When a Pb(Sb) center in cubic RhSbSe (space group P2_13) (1 out of 16) is calculated with HSE06 hybrid DFT (remark: doubtful: it includes the strain energy of another functional's geometry), the energy of substitution is 1.52 eV.